Simulation summary

* shorted thin-film capacitor of wurtzite-structured GaN(0001) with Nb-terminated NbN(111) as top and bottom electrodes, 8 cation planes thick, rock-salt NbN strained to fit the film, single domain, at the interface that the polarization points away from: r2SCAN+rVV10 (remark: not checked against measurements; an interface reacted) distance from the film's outermost cations to the electrode's first plane 2.75 Å, buckling of the electrode's first plane 0.00 Å, Bader charge of the nearer half of the electrode 5.17 e/nm², mean Bader charge of the film's outermost N -1.63 e, greatest height of the film's N beyond its outermost cations 0.62 Å
* Cu2O(100) surface bearing 5.6 bridging OH groups per nm², representing the native oxide of copper, reaction C6H6N* + H2 → aniline + H* at a full inhibitor layer of aniline (bound by aniline + OH* → C6H6N* + H2O; 4.2 per nm²), 1.43 nm² periodic slab model: r2SCAN+rVV10 length of the new H-Cu bond in the product 1.57 Å
* gas-phase reaction TiEtCl3 → TiHCl3 + C2H4: CCSD(T)//PBE0-D3(BJ) (remark: not checked against measurements; the saddle lies below the separated products) activation enthalpy at 298 K (one step) 138.5 kJ/mol
* regular Hf-O bond near the interface of orthorhombic Hf0.5Zr0.5O2(100) on amorphous SiO2, 0.2 Å into the orthorhombic Hf0.5Zr0.5O2 from interface 1, total charge 0, reaction: among the atoms of Hf-O + H2O, a step that breaks Hf-O, O-Si and O-H and forms O-H: RPBE (remark: one path at one site in one model; not checked against measurements) energy of the initial state relative to the neutral site alone and H2O in the gas -0.45 eV, energy of the final state relative to the neutral site alone and H2O in the gas -0.33 eV
* YSi [Cmcm], Y on Si's site paired with one Si vacancy: RPBE + transition-state theory with r2SCAN vibrations (remark: the same calculation in r2SCAN missed its lab check on diffusion in compounds) log10 of the defect's own diffusion coefficient in cm²/s at 300 °C (along c) -20.8
* a-Al2O3 (7.2 OH/nm²), reaction [CH3S]* + MoCl5 → Cl* + [CH3S]MoCl4 at a full inhibitor layer of methanethiol (bound by MeSH + OH* → CH3S* + H2O; 4.5 per nm²), surface cell area 1.11 nm², p = 10 Pa: transition-state theory on optB88-vdW//r2SCAN+rVV10 (remark: not checked against measurements; from a constrained structure, not a true saddle; one patch of a glass that a learned potential made; the adsorbed product is only the whole precursor, with a bridging ligand; the products lie above the transition state; the slab has a lower form; with estimated vibrations) log10 of the net rate per site in s⁻¹, ignoring competing reactions (250 °C) 4.1, log10 of the net rate per site in s⁻¹, ignoring competing reactions (400 °C) 4.1, log10 of the net rate per site in s⁻¹, ignoring competing reactions (550 °C) 4.0
* Zn lattice-matched in-plane to an Ag(111) substrate, 2 ML thick: r2SCAN+rVV10 work function 4.57 eV, shortest distance from the first layer to substrate Ag 2.72 Å, Bader charge per atom of the first layer 0.11 e, magnitude of the top layer's Hirshfeld spin moment per atom 0.00 μB
* a-In-Ga-Zn-O (In:Ga:Zn = 1:3:6) containing an H_i defect, simulation cell of 154 atoms, sample ID 3: HSE06 hybrid DFT (remark: a learned potential made the glass; not checked against measurements; the RPA puts such levels lower in energy) transition level below conduction band (+1/-1, between each charge's most stable site, counting only the hydride at -1) -0.55 eV, transition level below conduction band (+1/-1, between each charge's most stable site) -0.55 eV
* methylated silica glass (SiCOH) with equal numbers of methyl groups and Si atoms (simulation cell Si22C22O33H66), reaction Si-O + H2 → Si-H + H-O of one molecule with one Si-O bond, avg. over 3 typical bond sites: PBE0-D3(BJ) on r2SCAN+rVV10 geometries (remark: the same calculation in r2SCAN+rVV10 missed its lab check on reaction energies; the glass is a bond-switching model) reaction energy (from the free gas and the empty glass, negative if favourable) 1.13 eV
* 4H-CSi [P63mc, no. 186], substitutional Te impurity at the C site (Te_C), 1×10²⁰ cm⁻³ defects of charge +2 on quasi-cubic C sites of the 4H lattice, mean over crystal directions, ignoring scattering by free carriers: PBEsol (partly with r2SCAN force constants) + T-matrix and Boltzmann transport (remark: the same calculation in r2SCAN missed its lab check on dopants that give free carriers; the defect's scattering is probably a little low; from a small supercell, whose images affect the defect strongly) reduction of the lattice thermal conductivity at 300 K 69 %, added thermal resistivity at 300 K 5.2 m K/kW
* reaction TiCpCl3* → Ti(cyclo[CCHCHCHCH])Cl3* + H* on Si-terminated TiSi(210) (axes b < c < a): rev-vdW-DF2 (remark: this method puts whole depositions too far uphill; a bond is so stretched that an adsorbate may be little more than its pieces) reaction energy (each species adsorbed separately) -0.32 eV
* bond scission of adsorbed CH2ICHO that gives CH2ICH* and O* on ruthenium (0001): r2SCAN+rVV10//rev-vdW-DF2 (remark: the same calculation in rev-vdW-DF2 missed its lab check; further bonds break past the saddle) activation barrier from the adsorbed reactant 1.61 eV, energy of the transition state relative to the gas-phase reactant -0.87 eV
* cubic ReTi [Pm-3m, no. 221], (110) surface orientation, in-plane transport direction orthogonal to [001], no grain boundaries, purely diffuse surface scattering: r2SCAN + a Boltzmann size-effect model (remark: not checked against measurements; its bulk resistivity comes from a calculation that missed its lab check) thin-film resistivity at 295 K (5 nm thick) 12.2 μΩ cm, thin-film resistivity at 295 K (10 nm thick) 9.56 μΩ cm, thin-film resistivity at 295 K (20 nm thick) 8.07 μΩ cm
* bare amorphous HfO2 surface, HfCl4 adsorbed on a full inhibitor layer of (dimethylamino)trimethylsilane (bound by SiMe3(NMe2) → SiC3H9* + C2H6N*; 0.8 per nm²), 1.19 nm² periodic slab model: rev-vdW-DF2//r2SCAN+rVV10 (remark: not checked against measurements; one patch of a glass that a learned potential made) molecular adsorption energy (negative if bound) -2.61 eV
* uncharged aqueous species [Zn(HO2)2(H2O)3], trigonal bipyramidal, singlet, ligand bound by 2 O, protonated at O ×2; ligand, in any protonation state: peroxide: ωB97M-V/SMD//B3LYP-D4 with no outer waters Wiberg bond order from Zn to the ligand's O 0.21, lowest Wiberg bond order from Zn to water 0.09, highest Wiberg bond order from Zn to water 0.10
* BHF on the (110) surface of molybdenum: RPBE//rev-vdW-DF2 (remark: the same calculation in rev-vdW-DF2 missed its lab check) formation energy (against BH3(g), HF(g) and H2(g)) -2.59 eV
* Si0.5Ge0.5(100)(2×1) with one F per dimer atom, etch step (*Ge)SiF3 + *Ge-F → *Ge + *Ge + SiF4(g) (SiF4 leaving, with a neighbour's F; once the site has reacted with 2 F2), one Si at the site coordinated before the step to F at 1.56, 1.59 and 1.59 Å and Ge at 2.36 Å, 1.22 nm² simulation cell: HSE06-D3(BJ)//r2SCAN+rVV10 with a ωB97M-V cluster correction (remark: r2SCAN+rVV10 missed its lab check on barriers; one random arrangement of the alloy) activation barrier 0.65 eV, reverse barrier (from the adsorbed products) 1.12 eV
* Co (0001), bare, HfCl4 adsorbed on a full inhibitor layer of (dimethylamino)trimethylsilane (bound by SiMe3(NMe2) → SiC5H14N* + ½ H2; 2.0 per nm²), less one molecule per cell,, 1.47 nm² periodic slab model: transition-state theory on rev-vdW-DF2//r2SCAN+rVV10 (remark: not checked against measurements; with estimated vibrations) Arrhenius activation energy of molecular desorption (250 °C) 2.20 eV, log10 of the rate constant of molecular desorption in s⁻¹ (150 °C) -8.7, log10 of the rate constant of molecular desorption in s⁻¹ (250 °C) -3.7, log10 of the rate constant of molecular desorption in s⁻¹ (350 °C) -0.3
* one additional N atom incorporated in an amorphous TaN matrix, ZPE-uncorrected, 1.96, 2.29 and 2.36 Å from nearby tantalum atoms, at the highest TS of one cell's lowest-barrier percolating path: r2SCAN meta-GGA (remark: not checked against measurements; exchange with the host's own atoms wasn't searched, and may be easier; for H in metallic glasses such barriers are mostly above the measured ones; a learned potential made the glass) activation energy of permeation (per atom, from N2 gas) 0.84 eV
* gas-phase dissociative electron attachment e⁻ + SnCl2(NCMe) → SnCl(NCMe) + Cl⁻, NCMe: acetonitrile: CCSD(T)//ωB97X-D3(BJ) (remark: not checked against measurements) thermochemical threshold energy at 0 K 0.53 eV
* AlN(10-10) from a bare start, with 2.2 N per nm² substituted, each by 3 F, in-plane supercell area: 0.93 nm2: RPBE//r2SCAN+rVV10 shift of the vacuum level from the unmodified surface (against the potential deep in the slab) 2.37 eV
* fifth intermediate in the aqueous cleavage of the Si-N bond of Si(NH2)2F-NHSiH3 (a cluster model of silicon nitride) by HF2⁻, 4 further explicit waters, etchant at 1 mol/L, associative path; at this point: adduct: ωB97M-V/SMD//B3LYP-D4 Si-N Wiberg bond order (bond to the leaving group) 0.39, intrinsic atomic orbital charge on the central Si 1.84 e, intrinsic atomic orbital charge on the leaving N -0.92 e
* neutral Si atom interacting with a neutral Ti atom in vacuum, lowest-energy electronic state found: scalar-relativistic r2SCAN energy of the next electron configuration found above the lowest (1.5 Å apart) 0.30 eV, energy of the next electron configuration found above the lowest (1.6 Å apart) 0.44 eV, energy of the next electron configuration found above the lowest (1.8 Å apart) 0.38 eV, energy of the next electron configuration found above the lowest (2 Å apart) 0.02 eV
* gas-phase reaction Pt(CO)3(PEt3) → Pt(CO)2(PEt3) + CO: a collision-limit estimate on PBE0-D3(BJ) (remark: not checked against measurements) log10 of an upper bound on the high-pressure rate constant in s⁻¹ (200 °C) 9.7, log10 of an upper bound on the high-pressure rate constant in s⁻¹ (300 °C) 11.3, log10 of an upper bound on the high-pressure rate constant in s⁻¹ (400 °C) 12.4